First-principles data

## Sr₆AlGaO₂ in Fm3̄m, No. 225
WC results
remark: doubtful: it includes the strain energy of another functional's geometry
energy of mixing from Sr3GaO and Sr3AlO in the Pm-3m structure: 0.491 meV/atom